DFT results

An ordered monolayer of the carboxylic acid C13H23F3O2 (R-COOH → RCOO* + ½ H2, R = 12,12,12-trifluorododecyl) on bare Co(0001) was studied in rev-vdW-DF2 (remark: not checked against measurements; a small difference, which magnifies errors), where its differential reaction energy per molecule from 3.17 to 3.81 molecules/nm² (negative = favorable) equals -1.9 eV and its differential reaction energy per molecule from 3.81 to 4.76 molecules/nm² (negative = favorable) equals -2.0 eV.
Within rev-vdW-DF2, an ordered monolayer of the thiol C6H6S (R-SH → RS* + H*, R = phenyl, H* on a surface anion) on clean AlN(10-10) surface (remark: not checked against measurements; a small difference, which magnifies errors) is found to have a differential reaction energy per molecule from 2.59 to 3.24 molecules/nm² (negative = favorable) of -2.8 eV and a differential reaction energy per molecule from 3.24 to 4.32 molecules/nm² (negative = favorable) of -2.7 eV.
An ordered monolayer of the carboxylic acid C13H26O2 (R-COOH → RCOO* + H*, R = dodecyl, H* on a surface anion) on uncoated rutile-phase TiO2(110) was studied in r²SCAN+rVV10 on rev-vdW-DF2 geometries (remark: not checked against measurements; sensitive to the slab's thickness; a small difference, which magnifies errors; at one density or more, not every molecule is bonded to the surface; at one density or more, protons moved, so the layer isn't quite the equation's product), where its differential reaction energy per molecule from 3.49 to 5.23 molecules/nm² (negative = favorable) equals -1.8 eV.
Within BEEF-vdW on rev-vdW-DF2 geometries, an ordered monolayer of the thiol C11H24OS (R-SH → RS* + ½ H2, R = 11-hydroxyundecyl) on bare RuAl(110) (remark: not checked against measurements; r2SCAN+rVV10's magnetism here may be an artefact; a small difference, which magnifies errors) is found to have a differential reaction energy per molecule from 3.19 to 3.99 molecules/nm² (negative = favorable) of -3.4 eV and a differential reaction energy per molecule from 3.99 to 5.32 molecules/nm² (negative = favorable) of -2.1 eV.
An ordered monolayer of the thiol C6H6S (R-SH → RS* + ½ H2, R = phenyl) on bare Rh(111) was studied in optB88-vdW on rev-vdW-DF2 geometries (remark: not checked against measurements; a small difference, which magnifies errors; at one density or more, a ring has leant over, and binds through its carbons), where its differential reaction energy per molecule from 3.22 to 4.02 molecules/nm² (negative = favorable) equals -1.6 eV and its differential reaction energy per molecule from 4.02 to 4.60 molecules/nm² (negative = favorable) equals -1.8 eV.
An ordered monolayer of the carboxylic acid C11H5F17O2 (R-COOH → RCOO* + H*, R = 1H,1H,2H,2H-perfluorodecyl, H* on a surface anion) on clean α-Al2O3(1-102) surface was studied in BEEF-vdW on rev-vdW-DF2 geometries (remark: not checked against measurements; a small difference, which magnifies errors), where its differential reaction energy per molecule from 2.05 to 2.74 molecules/nm² (negative = favorable) equals -3.6 eV and its differential reaction energy per molecule from 2.74 to 3.08 molecules/nm² (negative = favorable) equals -4.0 eV.
Within rev-vdW-DF2, an ordered monolayer of C6H6O (R-OH → RO* + ½ H2, R = phenyl) on pristine Mo(110) (remark: not checked against measurements; a small difference, which magnifies errors; at one density or more, a ring has leant over, and binds through its carbons) is found to have a differential reaction energy per molecule from 3.58 to 4.09 molecules/nm² (negative = favorable) of -3.1 eV and a differential reaction energy per molecule from 4.09 to 4.77 molecules/nm² (negative = favorable) of -1.2 eV.
An ordered monolayer of the phosphonic acid C8H19O3P (R-PO(OH)2 → RPO3* + H2, R = octyl) on bare Ir(111) was studied in r²SCAN+rVV10 on rev-vdW-DF2 geometries (remark: not checked against measurements; a thicker slab probably binds a little more strongly; a small difference, which magnifies errors), where its differential reaction energy per molecule from 3.93 to 4.49 molecules/nm² (negative = favorable) equals -2.3 eV and its differential reaction energy per molecule from 4.49 to 5.24 molecules/nm² (negative = favorable) equals -1.5 eV.